First-principles data

MgAl₂O₄ [#227] (spinel structure, in tension along [110], other stresses relaxed) was studied in r2SCAN meta-GGA, where its distance between the Mg-O neighbours that the load stretches most (at 0% tensile strain) equals 1.938 Å, its distance between the Mg-O neighbours that the load stretches most (at 1% tensile strain) equals 1.945 Å, its distance between the Mg-O neighbours that the load stretches most (at 2.5% tensile strain) equals 1.956 Å, its distance between the Mg-O neighbours that the load stretches most (at 5% tensile strain) equals 1.977 Å, its distance between the Mg-O neighbours that the load stretches most (at 7.5% tensile strain) equals 1.999 Å and its distance between the Mg-O neighbours that the load stretches most (at 10% tensile strain) equals 2.023 Å.